compound	space group	case	method	remark	defect formation energy relative to the lowest-energy O site at the Pt-rich limit where a native defect becomes spontaneous [eV]
tetragonal Pt2Si	I4/mmm, #139	point defect O(i)	r2SCAN	not checked against measurements	0.43
cubic Al2Pt	Fm-3m, #225	substitutional O (O_Pt) in the off-centre configuration	r2SCAN	not checked against measurements; a lower pair with a displaced host atom isn't counted	0.49